{"formula": "rhombohedral RbIBr₂", "sg": "R3̄m", "case": "with the lattice vectors of KIBr₂", "xc": "PBE0-1/3+SOC", "calculated smallest direct gap [eV]": 4.308}